Calculations on Bi3IrS3 (space group R3) with vdW-DF3-opt2 yield a density of 8.87 g/cm³ and an energy above competing phases of 110 meV/atom.
Experimentally, LiFe5O8 (inverse spinel) has a density of 4.752 g/cm³. With r2SCAN, we obtain for triclinic lithium ferrite (space group P1) a density of 3.72 g/cm³, an energy above competing phases of 123 meV/atom and a cohesive energy of 5.05 eV/atom.
With r2SCAN, we obtain for tetragonal MgRh₂H₅ (space group I4mm) a density of 5.89 g/cm³, a cohesive energy of 3.15 eV/atom and a states at Fermi level of 0.13 per eV per atom.
With r2SCAN+rVV10, we obtain for Cs3LaSb2 (space group Ibam) a density of 4.16 g/cm³ and a cohesive energy of 2.85 eV/atom.